Calculated properties

## amorphous Al2O3 with 7.2 OH per nm², surface Al atom (bonded to 5 O, and to O of the adsorbate; 1.9 Å below the adsorbate-free surface's top heavy atom) beside intact adsorbed acetylacetone (enol), coverage 0.90 per nm²
r²SCAN+rVV10 results
remark: one small patch, and a learned potential made the glass; the surface is metastable, as it has a lower form
min. Al-O bond distance: 1.83 Å
length of the longest aluminum–oxygen bond: 2.14 Å
d(Al–O_ads): 1.96 Å